Calculated properties

Within PBEsol on HSE06 geometries, Se on O's site in β-Ga2O3 (C2/m) (charge +1, spin 1/2, on the O site with 3 Ga at a mean 1.91 Å, about C1 symmetry, nucleus: Ga with 4 O at 1.82 to 1.88 Å, 2.99 Å from the atom with the most spin) (remark: this charge is never the stable one; the isotropic part lacks core polarization) is found to have an A_iso(⁶⁹Ga) of -29.0 MHz and a Ga-69 dipolar hyperfine constant A_dip (A∥ = A_iso + 2A_dip) of -0.59 MHz.
An iron atom occupying a gallium lattice site adjacent to a germanium atom occupying a gallium lattice site in wurtzite GaN (charge 0, spin 2, about C1 symmetry, nucleus: Ga with 4 N at 1.92 to 1.96 Å, 3.15 Å from the atom with the most spin, the lower in isotropic coupling's size of 2 such) was studied in DD-PBE0 on HSE06 geometries (remark: the isotropic part lacks core polarization), where its A_iso(⁶⁹Ga) equals 10.6 MHz and its Ga-69 dipolar hyperfine constant A_dip (A∥ = A_iso + 2A_dip) equals 0.75 MHz.